[PBE+D3(BJ)] KCl (001) surface, 12.5 Å thick film (remark: doubtful: it includes the strain energy of another functional's geometry): E_surf = 0.23 J/m²; vs experimental value: surface energy = 0.11 J/m² (single crystal, (001) face, 298 K, in air, cleavage)